Computed values

| crystal | symmetry | system | theory | remark | substitution energy [eV] |
|---|---|---|---|---|---|
| CuPt<sub>2</sub>SrSi<sub>2</sub> | P-3m1, No. 164 | substitutional Ge on the Si site, on 1 of 8 sublattice sites | MACE-MPA-0 (machine-learned potential) | - | 0.3 |
| ordered Ga<sub>0.75</sub>Al<sub>0.25</sub>N | Pmm2, No. 25 | substitutional Si on the N site (next to 1 Al and 3 Ga), on 1 of 16 sublattice sites | HSE06 hybrid DFT | doubtful: it includes the strain energy of another functional's geometry | 6.3 |
| TaMo | I4/mmm | Ti substituting for Ta (8-fold site), 1 in 16 | r2SCAN meta-GGA | - | 0.2 |
| Mn<sub>3</sub>Rb<sub>2</sub>O<sub>4</sub> | P-1, No. 2 | substitutional Al on the Mn site (site 2 of 2), on 1 of 12 sublattice sites | r2SCAN+rVV10 | not the ground state | -2.4 |
| Al<sub>5</sub>Ga<sub>3</sub>As<sub>4</sub>Sb<sub>4</sub> | R3m, No. 160 | substitutional Si on the Sb site (site 4 of 4), on 1 of 12 sublattice sites | r2SCAN meta-GGA | - | 1.1 |
| chalcopyrite GaAgSe<sub>2</sub> | - | substitutional Te on the Se site, on 1 of 16 sublattice sites | DFT-LDA | doubtful: it includes the strain energy of another functional's geometry | 0.5 |
| InPd<sub>4</sub>Sr<sub>2</sub>As<sub>3</sub> | C222, No. 21 | substitutional Co on the Pd site (site 1 of 3), on 1 of 12 sublattice sites | r2SCAN meta-GGA | - | 0.7 |
| Al<sub>2</sub>PtIrMg<sub>4</sub> | P-6m2, No. 187 | substitutional Ag on the Pt site, on 1 of 4 sublattice sites | DFT (PBEsol) | doubtful | 2.1 |
| monoclinic Nb<sub>6</sub>C<sub>5</sub> | - | substitutional Ta on the Nb site (site 1 of 2), on 1 of 18 sublattice sites | BEEF-vdW | doubtful: it includes the strain energy of another functional's geometry | -0.1 |
| post-perovskite MgGeO3 | Cmcm | Sr substituting for Mg, 1 in 6 | SevenNet-0 (machine-learned potential) | - | 0.6 |
| ordered CdS<sub>0.25</sub>Te<sub>0.75</sub> | Amm2, No. 38 | substitutional Bi on the Te site (site 2 of 2), on 1 of 12 sublattice sites | r2SCAN+D3(BJ)+SOC | doubtful: it includes the strain energy of another functional's geometry | 2.1 |
| ZnSiPAs | I212121 | Bi substituting for P, 1 in 8 | BEEF-vdW | doubtful: it includes the strain energy of another functional's geometry | 1.7 |